DFT results

Compound; Symmetry; Theory; Remark; ΔH_f [eV atom⁻¹]
Li2HSbS4; P1; r2SCAN+D3(BJ); doubtful: it includes the strain energy of another functional's geometry; -0.73
monoclinic calcium magnesium oxide (Ca3MgO12); C2; GGA-PBEsol; -; -1.45
cubic nickel nitride (Ni8N); Fm-3m; rMS-RPBEl; doubtful: it includes the strain energy of another functional's geometry; 0.14
orthorhombic C2H6Cl5TaTe; Cmc21; SevenNet-0+D3(BJ) (machine-learned potential); -; -0.73
orthorhombic intermetallic MoPd; Pmma; GGA-PBEsol; -; -0.05
Hf4Si2CN; P-3m1; optB88-vdW; -; -1.02
orthorhombic calcium yttrium cobalt silicide (CaYCo2Si); Imm2; GGA-PBEsol; -; -0.37
trigonal intermetallic Ti3MoAl2; P-3m1; r²SCAN; -; -0.43